AuGa/GaSb(001) Schottky junction by r²SCAN => interface energy 0.69 J/m²